HfFe6Be6 in C2/m
functional: DFT (r2SCAN)
mass density: 6.90 g/cc
decomposition energy (negative if stable): 110 meV atom⁻¹
cohesive energy E_c: 4.51 eV per atom
N(E_F): 0.47 per eV per atom

Ca₂H₃Br in R3̄m
functional: r²SCAN+rVV10
mass density: 2.91 g/cc
decomposition energy (negative if stable): 141 meV atom⁻¹
cohesive energy E_c: 3.14 eV per atom

KTaMoO6 in Ima2, no spin
functional: DFT (r2SCAN)
V/N: 16.1 Å³/atom

CsNaBe₂F₆ in P2₁
functional: TASK
computed bandgap: 10.47 eV

MnFe₂TcO₆ in R3
functional: r²SCAN+U
site magnetic moment (max.): 4.05 μ_B
saturation magnetisation μ_0M_s: 0.22 T
energetic preference for ferromagnetism over the lowest-lying alternative ordering: -254.6 meV per magnetic atom

Bi₂HgSe₄ in Cmc2₁
functional: r²SCAN+rVV10
net spin moment: 0.00 Bohr magnetons per atom

SrSiTeO6 in P312
functional: an optimally tuned hybrid with spin-orbit coupling
computed bandgap: 6.73 eV

KLiO in P4/nmm
functional: DFT (r2SCAN)
computed bandgap: 3.98 eV

ScZr7Co16In8 in Fm-3m, double counting: fixed, kelvin: 600
functional: PBEsol+DMFT at 600 K with a fixed double counting
minimum of the magnetic-ion character at the VBM and at the CBM (DMFT, 0 if gapless or if the gap is set by a wide band): 0.0 %

Ca₂PbIrO₆ in P2₁/c
functional: DFT (r2SCAN)
E_f: -1.89 eV per atom

cadmium pyroborate in Pc
functional: hybrid DFT (HSE06)
computed smallest valence-to-conduction band separation at the same k-point: 4.10 eV

β-PtO2 in Pnnm
functional: DFT (PBE)
E_f: -0.48 eV per atom
experimental value: PtO2 (phase not stated): formation enthalpy -133.3 kJ/mol

OsIr in P-6m2, no spin
functional: DFT (r2SCAN)
mass density: 22.51 g/cc
cohesive energy E_c: 7.59 eV per atom
N(E_F): 0.69 per eV per atom

Ca₂PCl in R3̄m
functional: r²SCAN+rVV10
mass density: 2.43 g/cc
decomposition energy (negative if stable): 17 meV atom⁻¹
cohesive energy E_c: 4.28 eV per atom

Na₂CdCl₄ in Pbam
functional: r²SCAN+rVV10
mass density: 3.10 g/cc
decomposition energy (negative if stable): 3 meV atom⁻¹
cohesive energy E_c: 3.10 eV per atom

AlCr₅S₈ in F4̄3m
functional: hybrid DFT (HSE06)
E_g^HSE06: 1.13 eV

CaVOS₂ in P1̄
functional: DFT (r2SCAN)
current spin polarization along the optimal direction: 0.0 %
largest altermagnetic band splitting: 0.00 eV
average AM spin splitting: 0.000 eV

Pb3Hg2S5 in Cmcm
functional: DFT (r2SCAN)
mass density: 7.32 g/cc
decomposition energy (negative if stable): 20 meV atom⁻¹
cohesive energy E_c: 2.89 eV per atom

SrAgAs in P6₃/mmc
functional: DFT (r2SCAN)
high-frequency dielectric constant ε_∞ (r2SCAN): 14.61

ScHfRh₆Be in F4̄3m
functional: DFT (r2SCAN)
V/N: 14.3 Å³/atom

vanadium monoxide in Pbcm
functional: r²SCAN+U
site magnetic moment (max.): 2.11 μ_B
saturation magnetisation μ_0M_s: 0.00 T
energetic preference for ferromagnetism over the lowest-lying alternative ordering: -508 meV per magnetic atom

EuGeTaO6 in P312
functional: DFT (r2SCAN)
mass density: 7.37 g/cc
decomposition energy (negative if stable): 64 meV atom⁻¹
cohesive energy E_c: 6.16 eV per atom

ZnFeGaSe4 in I-4
functional: DFT (r2SCAN)
mass density: 4.96 g/cc
cohesive energy E_c: 3.32 eV per atom

HS2O4F3 in P-1
functional: r²SCAN+D4
V/N: 12.5 Å³/atom